We ran PBEsol on AlN (wurtzite), Sc content 33.3% of cation sites ((0001)-oriented film at -3% biaxial strain, single Al32Sc16N48 special quasirandom structure) (remark: not checked against measurements) and found that its lattice constant a is 3.170 angstrom and its c lattice parameter is 5.162 angstrom.

When the Mg_Si–H_i center in quartz (SiO2) [P3221, trigonal] (M_tot = 0 μ_B at q = +1, M_tot = 1 μ_B at q = 0, metastable state at q = 0) is calculated with HSE06 (remark: it has rearranged away from the named sites; a lower electronic state was found; one vibration describes it poorly; such barriers missed their lab check, and real ones can be far lower), the Marcus barrier for electron capture in charge state +1 is 0.32 eV, the classical barrier for hole capture at charge state 0 (configuration-coordinate diagram) is 0.35 eV and the Marcus-theory energy barrier to hole capture, initial charge 0 is 0.29 eV.

When a Ga atom (neighbours O at 1.83, 1.85, 1.89 and 1.92 Å; nearest metal Zn at 2.93 Å; 4.14 Å from the defect) at an O vacancy (charge +1; the missing O was bonded to 1 Ga and 2 Zn; nearest metals Zn at 1.7 Å, Ga at 1.9 Å, Zn at 2.1 Å, Ga at 3.1 Å and Ga at 3.4 Å) in Ga-Zn-O in the amorphous phase (Ga:Zn at. ratio 1:1) is calculated with HSE06 on r2SCAN geometries (remark: a learned potential made the glass; this form is never the stable one in HSE06), the s-like net spin within the atom's PAW radius is 0.002 electrons, the on-site p spin magnetisation within the PAW radius is 0.003 electrons and the d contribution to the atomic spin moment inside the PAW sphere is 0.001 electrons.

We ran transition-state theory with Eckart tunneling on ωB97M-V//ωB97X-D3(BJ) on the gas-phase reaction SiCl3(CH2CH2CH3) + cyclo[OSiH2OSiH2] → SiCl2(CH2CH2CH3)(OSiH2OSiH2Cl) (second reactant: a molecular model of a siloxane ring of two Si; surface modeled: silica) (remark: not checked against measurements) and found that its log10 of the fraction of collisions leading to reaction at 100 °C (high-pressure limit) is -10.3, its log10 of the fraction of collisions leading to reaction at 200 °C (high-pressure limit) is -9.4, its log10 of the fraction of collisions leading to reaction at 300 °C (high-pressure limit) is -8.8 and its log10 of the fraction of collisions leading to reaction at 400 °C (high-pressure limit) is -8.4.

When SrTiO3 perovskite (Cc-phase film, (110) orientation, epitaxially clamped to BaSnO3) is calculated with r2SCAN+rVV10 (remark: not checked against measurements), the relative contribution of O orbitals to the VB edge is 0.97, the Ti weight at the conduction band minimum (CBM) is 0.87 and the O weight at the conduction band minimum (CBM) is 0.10.

When As on B's site in BN [F-43m] (charge +2) is calculated with HSE06 (remark: from a small supercell, whose images affect the defect strongly), the isotropic on-site force constant of As is 55.6 eV/Å².

When the reaction RuO(EtCp)* → RuO* + (EtCp)* on Ru(0001) is calculated with rev-vdW-DF2 (remark: this method puts whole depositions too far uphill), the reaction energy for separately adsorbed reactants and products is -0.11 eV.

We ran r2SCAN+rVV10 on a free-standing (-101) film of 8 cation layers cut from monoclinic (P21/c) HfO2 (with 2 × (O replaced by 2 F) on each face per 35 Å² cell) (remark: not checked against measurements) and found that its average bond length d_avg of F at the surface (cation coordination number 1) is 1.90 angstrom, its average Bader charge of surface F bonded to 1 cation is -0.68 e, its mean bond distance from surface F to its 2 nearest-neighbor cations is 2.09 angstrom, its ⟨q_Bader⟩ of surface F_2c is -0.72 e, its mean bond distance from surface F to its 3 nearest-neighbor cations is 2.24 angstrom and its ⟨q_Bader⟩ of surface F_3c is -0.78 e.

We ran DD-r2SCAN on the Sb_N defect in GaN (overall spin moment 1 μB when the defect charge is +1, 0 μB when it is 0) (remark: such barriers missed their lab check, and real ones can be far lower) and found that its classical electron-capture energy barrier from the crossing of the configuration-coordinate curves, initial charge +1 is 1.57 eV, its Marcus barrier for electron capture in charge state +1 is 1.98 eV and its Marcus-theory energy barrier to hole capture, initial charge 0 is 0.22 eV.

We ran transition-state theory on rev-vdW-DF2//r2SCAN+rVV10 on the reaction N-H* + HfCp(NMe2)3 → N-Hf(C5H5)(NMe2)2* + HNMe2 (HfCp(NMe2)3 = (cyclopentadienyl)tris(dimethylamido)hafnium) at a full inhibitor layer of trichloro(propyl)silane (bound by Si(nPr)Cl3 + H* → SiC3H7Cl2* + HCl; 2.6 per nm²), less one molecule per cell, on a-Si3N4 with 4.3 NH2/nm² and 4.3 NH/nm² (cell footprint 1.16 nm², gas pressure set to 10 Pa) (remark: not checked against measurements; its edge-sharing tetrahedra may be unusually reactive; one patch of a glass that a learned potential made; the slab has a lower form; with estimated vibrations) and found that its Arrhenius activation energy of the surface reaction starting from the adsorbed state at 250 °C is 2.01 eV, its log10 of the rate constant from the adsorbed state in s⁻¹ at 250 °C is -11.0, its log10 of the reverse rate constant in s⁻¹ at 250 °C is 10.7 and its log10 of the reactive sticking probability at 250 °C is -24.8.

When a free-standing (0001) film of 6 cation layers cut from hexagonal (P-3m1) La2O3 (indexed on a 3.9 × 3.9 × 6.1 Å cell, bare) is calculated with r2SCAN+rVV10 (remark: not checked against measurements), the mean Bader charge of the cations in cation layer 1, counted inward from the surface and averaged over the two faces is 2.08 e, the mean Bader charge of the cations in cation layer 2, counted inward from the surface and averaged over the two faces is 2.08 e and the mean Bader charge of the cations in cation layer 3, counted inward from the surface and averaged over the two faces is 2.08 e.

We ran rev-vdW-DF2 on the reaction Mo(CH3)F5* → MoF5* + CH3* on Mo(321) (remark: further bonds break past the saddle) and found that its breaking Mo-C bond distance at the TS is 2.50 angstrom, its imaginary frequency of the transition state (magnitude, rigid slab) is 35 cm⁻¹, its net charge on the adsorbate at the saddle point (Bader partitioning) is -1.82 e and its ZPE correction to the forward barrier is -0.01 eV.

When an In atom (neighbours O at 2.09, 2.12, 2.16, 2.19 and 2.29 Å; nearest metal Ga at 3.05 Å; 5.21 Å from the defect) at an O vacancy holding one H (charge 0; as H on metal; the missing O was bonded to 3 Ga; nearest metals Ga at 1.8 Å, Ga at 2.0 Å, Ga at 2.7 Å, Ga at 3.1 Å and Ga at 3.4 Å) in In-Ga-O in the amorphous phase (In:Ga at. ratio 1:5) is calculated with r2SCAN (remark: a learned potential made the glass; this form is never the stable one in HSE06), the s-like net spin within the atom's PAW radius is 0.003 electrons, the on-site p spin magnetisation within the PAW radius is -0.001 electrons and the d contribution to the atomic spin moment inside the PAW sphere is 0.000 electrons.

When an O atom (bonded to 1 In, 1 Ga and 2 Zn; 2.70 Å from the defect) at an O vacancy (charge +2; the missing O was bonded to 2 In, 1 Ga and 1 Zn; nearest metals Ga at 2.2 Å, Zn at 2.4 Å, In at 2.4 Å, In at 3.0 Å and Zn at 3.4 Å) in amorphous InGaZnO4 is calculated with LAK on r2SCAN geometries (remark: such values missed their lab check; a learned potential made the glass; the sign means little, as η is near 1), the ¹⁷O C_Q is -3.01 MHz.

We ran PBEsol on r2SCAN geometries on the W_Mo defect in MoSi2 [I4/mmm, tetragonal] (remark: not checked against measurements; may not be converged with the cell's size) and found that its dissolution energy of W with elemental bulk W and Mo as reference states is 0.45 eV.

When the gas-phase dissociative electron attachment e⁻ + SiMe3(OCH2CF3) → SiMe2(OCH2CF3)⁻ + CH3 is calculated with r2SCAN-D4//ωB97X-D3(BJ) (remark: not checked against measurements), the thermochemical reaction threshold ΔE(0 K) is 2.49 eV.

When CH3N(C)CH2CH(CH2)O* → CH3N(C)CH2CHCH2* + O* on Ni(111) is calculated with r2SCAN+rVV10//rev-vdW-DF2 (remark: the same calculation in rev-vdW-DF2 missed its lab check), the energy barrier for the surface reaction from the adsorbed initial state is 0.54 eV.

When the gas-phase dissociative ionization e⁻ + MoO2H → MoO2⁺ + H + 2 e⁻ is calculated with PBE0-D3(BJ)//ωB97X-D3(BJ) (remark: not checked against measurements), the thermochemical reaction threshold ΔE(0 K) is 11.60 eV.

We ran LDA on a perovskite cell of 4 SrTiO3 units with 1 of its titanium atoms replaced by zirconium ((111) film clamped to the lattice of SrRuO3, space group P1, pseudocubic axes a ≤ b ≤ c) (remark: not checked against measurements; for one orientation of the dopants; the cell is polar, so this may be a frozen ferroelectric's response; omits the quantum motion that keeps real SrTiO3 non-polar; includes local shifts around the defects) and found that its formal-charge ionic polarization is 7.6 μC cm⁻².

When Ga on C's site in C [Fd-3m] (charge -1) is calculated with HSE06, the isotropic on-site force constant of Ga is 46.1 eV/Å².

When Sc_Ti at the 90° head-to-tail (101) DW in tetragonal PbTiO3 (one defect per 89 Å² of domain wall, in charge state -1, at reduced coordinates (0.5, 0.5, 0.5) of the nonpolar parent cell) is calculated with HSE06 on r2SCAN+rVV10 geometries (remark: not checked against measurements; the periodic cell distorts the wall's potential step; uncorrected for its images' field, which can attract the wall), the energy of attraction between the defect and the domain wall (negative if they repel) is 0.147 eV and the absolute energy difference between the two domains is 0.000 eV.

We ran r2SCAN-D4//ωB97X-D3(BJ) on the gas-phase dissociative electron attachment e⁻ + SnF(dmamp) → SnF⁻ + dmamp (dmamp: 1-dimethylamino-2-methyl-2-propoxo) (remark: not checked against measurements) and found that its thermochemical reaction threshold ΔE(0 K) is 2.80 eV.

We ran harmonic transition-state theory on optB88-vdW//rev-vdW-DF2 on the reaction CHC* → CH* + C* on Co/Si-terminated CoSi(100) precovered with 12.8 Si per nm² (1.17 nm² of surface per periodic cell) (remark: the same calculation in rev-vdW-DF2 missed its lab check on clean surfaces' barriers; the surface itself rearranges; the barrier may be too high, as the path starts above the reactants' lowest state; the products may have a lower form, or attract) and found that its log10(k_rev/s⁻¹) at 300 °C, per site at unit coverages is 6.2.

When an intermediate of the gas-phase ligand exchange MoCp(CO)2(NO) + AlH3 → MoH(CO)2(NO) + AlH2Cp (singlet, both breaking and forming bonds present) is calculated with PW6B95-D3(BJ)//ωB97X-D3(BJ) (remark: not checked against measurements), the enthalpy relative to the separated reactants at 298 K is -37.3 kJ/mol.

When gaseous TeBr4 (name: tellurium tetrabromide) is calculated with ωB97M-V//ωB97X-D3(BJ), the proportion of Br 4p character in the extra electron's orbital in the optimised anion structure is 53 %, the proportion of Te 5p character in the extra electron's orbital in the optimised anion structure is 40 %, the proportion of Te 5s character in the extra electron's orbital in the optimised anion structure is 6 % and the RMS radius of the excess-electron orbital in the relaxed anion is 2.4 angstrom.

We ran scalar-relativistic MP2 on an isolated pair of neutral Pd and Os atoms (lowest electronic state found, relative to the separate atoms) (remark: not checked against measurements; lacks spin-orbit coupling, which matters here) and found that its interaction potential at an internuclear distance of 2 Å is -0.375 eV and its interaction potential at an internuclear distance of 2.2 Å is -1.597 eV.

When the gas-phase negative-ion formation process PdS + e⁻ → S⁻ + Pd is calculated with r2SCAN-D4//ωB97X-D3(BJ) (remark: not checked against measurements), the thermochemical reaction threshold ΔE(0 K) is 1.20 eV.

When a Si atom (bonded to 3 O at 1.62 to 1.63 Å and 1 C at 1.88 Å; 1.1 Å into the amorphous SiO2 from the interface at the C face (000-1) of 4H-SiC) in a stack of nitrided SiO2 on the (0001) and (000-1) faces of 4H-SiC is calculated with HSE06 ΔSCF (remark: atoms' shifts narrowly missed their lab check; one small model of the interface; the frozen core made Si's shifts 12% too large in test molecules; includes this model's interface dipole), the Si 2p chemical shift from the average binding energy in the bulk-like region of the 4H-SiC is 2.02 eV.

We ran PBEsol on HSE06 geometries on the V_Ge defect in Ge (at the measured lattice, charge -1, spin 1/2, about Cs symmetry, nucleus: Ge with 4 Ge at 2.46 to 2.53 Å, 5.75 Å from the atom with the most spin) (remark: probably depends on the cell's size; sensitive to the k-mesh; the isotropic part lacks core polarization) and found that its ⁷³Ge Fermi contact hyperfine interaction is -10.2 MHz and its b(⁷³Ge) (hyperfine tensor with A∥ = a + 2b) is -1.33 MHz.

When the gas-phase electron-impact dissociative ionization IrOI + e⁻ → O⁺ + IrI + 2e⁻ is calculated with PBE0-D3(BJ)//ωB97X-D3(BJ) (remark: not checked against measurements; a ground state's spin is unsure), the thermochemical reaction threshold ΔE(0 K) is 18.61 eV.

When (O2)_i in amorphous In–Ga–Zn–O (In:Ga:Zn = 2:1:1) (site by a void, relaxed structure for q = 0: triplet O2, zero metal coordination on each O) is calculated with DD-PBE0 (remark: a learned potential made the glass; not checked against measurements, and a related check on crystals missed; one site in one model), the effective correlation energy U is 0.46 eV.

When Si(GeH3)F2-H + HF (Si-H cleavage in water, SiGe cluster model) (extra explicit waters: 3, etchant: 1 M, mechanism: associative) is calculated with ωB97M-V/SMD//B3LYP-D4 (remark: this method missed its lab check), the Gibbs free energy of association of the separated reactants into the reactant complex at 25 °C is 27.3 kJ/mol, the G(adduct intermediate) − G(separated reactants) at 25 °C is 13.7 kJ/mol, the free energy of the Si–H cleavage/H-transfer transition state TS2 at 25 °C relative to the reactants at infinite separation is 56.1 kJ/mol and the relative Gibbs energy of the post-reaction complex (25 °C, separated reactants as zero) is -72.6 kJ/mol.